{"compound": "trigonal SrAl2Ge2", "space_group": "P-3m1", "system": "r²SCAN geometry", "method": "GGA-PBEsol", "remark": "it has a gap, or nearly one, in some functional, so may be no metal", "Fermi velocity averaged over the Fermi surface [×10⁵ m/s]": 5.04}
{"compound": "orthorhombic Ni2GeP", "space_group": "Pbcm", "system": "r2SCAN-relaxed structure, c < b < a", "method": "GGA-PBEsol", "Fermi velocity averaged over the Fermi surface [×10⁵ m/s]": 5.74}
{"compound": "hexagonal LuAgSi", "space_group": "P-62m", "system": "r²SCAN geometry", "method": "HSE", "Fermi velocity averaged over the Fermi surface [×10⁵ m/s]": 4.26}
{"compound": "La4C2Br5", "space_group": "Immm", "system": "r2SCAN structure, axes a < b < c", "method": "GGA-PBEsol", "remark": "without dispersion, so weakly bound layers or chains may lie too far apart", "Fermi velocity averaged over the Fermi surface [×10⁵ m/s]": 4.13}
{"compound": "Sc5Ge3", "space_group": "P63/mcm", "system": "r2SCAN structure", "method": "LAK", "Fermi velocity averaged over the Fermi surface [×10⁵ m/s]": 2.20}
{"compound": "RuAl6", "space_group": "Cmcm", "system": "r2SCAN structure, axes b < a < c", "method": "r2SCAN with spin–orbit coupling", "Fermi velocity averaged over the Fermi surface [×10⁵ m/s]": 5.63}
{"compound": "La4Sb3", "space_group": "I-43d", "system": "r2SCAN structure", "method": "GGA-PBEsol", "remark": "without dispersion, so weakly bound layers or chains may lie too far apart", "Fermi velocity averaged over the Fermi surface [×10⁵ m/s]": 2.08}
{"compound": "orthorhombic Ca3Au", "space_group": "Pnma", "system": "r²SCAN meta-GGA geometry, axes labelled b, a, c from longest to shortest", "method": "GGA-PBEsol", "Fermi velocity averaged over the Fermi surface [×10⁵ m/s]": 3.36}
{"compound": "orthorhombic HfVP", "space_group": "Pnma", "system": "r2SCAN cell and atomic positions, with c > a > b", "method": "LAK", "Fermi velocity averaged over the Fermi surface [×10⁵ m/s]": 3.71}
{"compound": "pyrite-type OsO2", "system": "r²SCAN geometry", "method": "GGA-PBEsol", "Fermi velocity averaged over the Fermi surface [×10⁵ m/s]": 2.97}
{"compound": "Rh3In2S2 shandite", "system": "r²SCAN geometry", "method": "r2SCAN with spin–orbit coupling", "Fermi velocity averaged over the Fermi surface [×10⁵ m/s]": 3.79}
{"compound": "hexagonal Lu5Ir3", "space_group": "P63/mcm", "system": "r²SCAN geometry", "method": "GGA-PBEsol", "Fermi velocity averaged over the Fermi surface [×10⁵ m/s]": 3.64}
{"compound": "Ba2Cd3Bi4", "space_group": "Cmce", "system": "r2SCAN structure, axes a < c < b", "method": "r²SCAN", "remark": "without dispersion, so weakly bound layers or chains may lie too far apart", "Fermi velocity averaged over the Fermi surface [×10⁵ m/s]": 6.37}
{"compound": "tetragonal VRh", "space_group": "P4/mmm", "system": "r²SCAN geometry", "method": "HSE", "remark": "the lattice has imaginary phonons at 295 K in one or more functionals", "Fermi velocity averaged over the Fermi surface [×10⁵ m/s]": 6.52}
{"compound": "D022 HfGa3", "space_group": "I4/mmm", "system": "r²SCAN geometry", "method": "HSE", "Fermi velocity averaged over the Fermi surface [×10⁵ m/s]": 10.5}
{"compound": "orthorhombic MgPd2", "space_group": "Pnma", "system": "r2SCAN cell and atomic positions, with c > a > b", "method": "r2SCAN with spin–orbit coupling", "Fermi velocity averaged over the Fermi surface [×10⁵ m/s]": 7.88}